DFT results

At the HISS level, interstitial oxygen near the interface between amorphous La2O3 and the underlying amorphous SiO2 (in amorphous La2O3, 4.4 Å from interface 1, coordinated by 2 La and 1 Si in charge state +2 and by 2 La and 1 Si in charge state -2) (remark: one site in one model; includes a wider rearrangement of the stack; the defect moves or rebonds away from this site; not converged with the cell's size; its depth differs with its charge; the same calculation in HSE06 missed its lab check) shows a disproportionation energy U_eff for 2 D^q → D^(q+1) + D^(q−1), q = +1 of -1.27 eV and a disproportionation energy U_eff for 2 D^q → D^(q+1) + D^(q−1), q = 0 of 1.88 eV.
According to hybrid DFT (HSE06), a vacancy on the Si site near the SiO2-on-4H-SiC(1-100) interface (site coordinated to 4 C in the 4H-SiC layer, at a distance of 1.9 Å from interface 1) (remark: one site in one model; the defect moves or rebonds away from this site; a broken-symmetry spin state; this method missed its lab check) has a disproportionation energy U_eff for 2 D^q → D^(q+1) + D^(q−1), q = -1 of -0.20 eV.
According to DFT (r2SCAN), Zn replacing Hf near the interface of an amorphous HfO2 layer on amorphous In3GaZn2O8 (8-coordinated site (all O) in amorphous HfO2, 2.0 Å away from interface 1) (remark: one site in one model; includes a wider rearrangement of the stack; involves a charge at which the stack's own anions bond to each other; not converged with the cell's size; the same calculation in HSE06 missed its lab check) has a disproportionation energy U_eff for 2 D^q → D^(q+1) + D^(q−1), q = +1 of -0.72 eV, a disproportionation energy U_eff for 2 D^q → D^(q+1) + D^(q−1), q = 0 of 0.62 eV and a disproportionation energy U_eff for 2 D^q → D^(q+1) + D^(q−1), q = -1 of -0.07 eV.